LuTi2B6 in R-3m, (11-23) surface by r2SCAN => surface energy 2.82 J m-2
trigonal Sn2SbSe6 in #162 by r2SCAN+rVV10 => enthalpy of formation -0.35 eV atom⁻¹
cubic cesium lanthanum fluoride Cs3LaF6 in #206 by r2SCAN+rVV10 => enthalpy of formation -3.52 eV atom⁻¹
cubic beryllium thorium oxide BeThO3 in #221, (210)-oriented surface by r2SCAN => ionization potential 5.70 eV